DFT results

Within r2SCAN, Ag1 F3 Ni1 in Cmcm is found to have a volume of 12.0 Å³ per atom.

Within r2SCAN, the (0001) face of C2 Hf1 Ta2 in R3̄m is found to have a surface energy of 3.12 J/m².

CrTiNb10Te16 in Pm was studied in r2SCAN (remark: the magnetic order is undecided), where its net magnetic moment equals 0.09 μB per atom.

Within r²SCAN+rVV10, Ge4 In1 K1 S1 Se9 in C2 is found to have a formation energy of -0.47 eV per atom.

MgTi2O2(PO4)2 in P21/c was studied in r²SCAN+rVV10, where its volume equals 11.4 Å³ per atom.

Within HSE06, Ca1 O5 Ti2 in Pbam is found to have a theoretical least direct gap of 4.42 eV, a density of 3.81 g/cm³ and an energy above competing phases of -2 meV/atom.

Within HSEsol, Ba24 I29 Li1 Sb6 in C2/m is found to have a formation energy of -1.77 eV per atom.

B6 C15 Li2 N3 in P6̄2m was studied in r2SCAN, where its net magnetic moment equals 0.00 μB per atom.

Cl2 La1 N3 Si2 in R32 was studied in r2SCAN, where its density equals 3.47 g/cm³, its energy above competing phases equals 400 meV/atom and its cohesive energy equals 5.24 eV/atom.

Within r2SCAN, P3 Sc4 in I4/mmm is found to have a net magnetic moment of 0.00 μB per atom.

Within r2SCAN, Cd1 O3 Tl4 in R3̄m is found to have a net magnetic moment of 0.00 μB per atom.

Li6Zn3N4 in P3m1 was studied in r2SCAN, where its formation energy equals -0.42 eV per atom.